compound  case  functional  remark  result
CH2C(CH)CH2 adsorbate on Ru(0001)  -  rev-vdW-DF2  this method missed its lab check  ΔE_f [CH4(g)/H2(g) reference] 2.91 eV
CH3CHC(O)CHCHCCH adsorbate on Mo(110)  -  rev-vdW-DF2  this method missed its lab check  ΔE_form with CH4, H2O and H2 gases as the energy reference 4.21 eV
interstitial O in amorphous InGaZnO4 of low density (5.24 g/cm³)  at a site where it rests at charge 0 as a peroxide ion, with O bonded to Zn at 2.11 Å, In at 2.21 Å, and O bonded to Ga at 1.90 Å, In at 2.25 Å, Fermi level at the conduction band minimum, against ½O2  DFT-r2SCAN  a learned potential made the glass; not checked against measurements, and a related check on crystals missed; one site in one model  ΔE_f (charge 0) 0.74 eV; ΔE_f (charge -2) -0.95 eV